{"formula": "DyFe2SiC", "sg": "Cmcm", "xc": "r2SCAN", "bulk modulus [GPa]": 145}
{"formula": "H₄MnN₂O₄S", "sg": "Pccn", "xc": "r2SCAN", "m*_DOS (electrons) [m0]": 10, "CB effective density of states at 300 K [cm⁻³]": 8e+20, "energy of the next same-spin conduction band above the lowest conduction band [eV]": 0.00, "valence-band hole effective mass [m0]": 9.3, "valence-band density-of-states effective mass [m0]": 6.0, "valence band effective density of states N_v at 300 K [cm⁻³]": 3.7e+20}
{"formula": "α-zirconium nitride iodide", "sg": "Pmmn", "xc": "r2SCAN+rVV10", "Bader partial charge averaged over Zr sites [e]": 2.31, "Bader partial charge averaged over N sites [e]": -1.71, "Bader partial charge averaged over I sites [e]": -0.60}
{"formula": "tavorite-type CrFLiO₄P", "xc": "r2SCAN+U shifted to the HSE06 gap", "direct optical absorption onset E_onset at 1 μm⁻¹ [eV]": 4.77, "calculated offset of the absorption onset above the band gap [eV]": 0.56, "direct optical absorption onset E_onset at 10 μm⁻¹ [eV]": 5.41, "direct optical absorption coefficient α at λ = 589 nm [per μm]": 0.00, "ideal PCE at 0.5 μm absorber thickness (direct transitions only) [%]": 0.0}
{"formula": "CoCrHf", "sg": "Amm2", "xc": "r2SCAN", "magnetic moment per atom [Bohr magnetons per atom]": 0.7}
{"formula": "Al₃Ba₅Ga₂Sn", "sg": "P-6m2", "xc": "r2SCAN", "mean Bader atomic volume of barium [Å^3]": 30.4, "mean Bader atomic volume of gallium [Å^3]": 34.6, "mean Bader atomic volume of aluminum [Å^3]": 22.4, "mean Bader atomic volume of tin [Å^3]": 59.0}
{"formula": "Ag₅AuGa₂", "sg": "Immm", "xc": "r2SCAN", "volume [A^3/atom]": 17}
{"formula": "AgBr₅FeK", "sg": "C2/c", "xc": "r2SCAN+U+rVV10", "nearest-neighbour Fe–Br distance [Å]": 2.35, "nearest-neighbour Ag–Br distance [Å]": 2.55, "nearest-neighbour K–Br distance [Å]": 3.21}